Computed values

HSE gives Ag3WNbTa (Pm) a computed band gap of 0.00 eV.
optB88-vdW gives sodium oxide (Pnma) a computed band gap of 1.96 eV.
HSE12s predicts that Cu2MgBa (R-3m) has a computed band gap of 0.00 eV.
As measured, unstrained TaLa3O7 (orthorhombic weberite, Cmcm) has a band gap of 4.6 eV. evGW0@r²SCAN gives weberite-type TaLa3O7 (Cmcm) (-0.5% strain applied along the [100] axis) a computed band gap of 5.73 eV.
LDA (VWN) gives PdCoY2C (P4/mmm) a computed band gap of 0.00 eV.
M06-SX gives YScN2 (P4mm) a computed band gap of 1.26 eV.
r²SCAN predicts that RuPSe (P2_1/c) has a computed band gap of 0.33 eV.
r²SCAN+rVV10 predicts that AuCu4Hf (F-43m) (constrained to the HfNi4Au lattice) has a computed band gap of 0.00 eV.
DD-RSH-CAM predicts that ordered CdTe0.75Se0.25 (P-43m) has a computed band gap of 1.34 eV.
HSE gives Zn2Nb (I4/mmm) a computed band gap of 0.00 eV.
HSE predicts that CdLiCsS2 (I-4m2) has a computed band gap of 3.20 eV.
BLYP predicts that Al4In3Sb7 (R3m) has a computed band gap of 0.40 eV.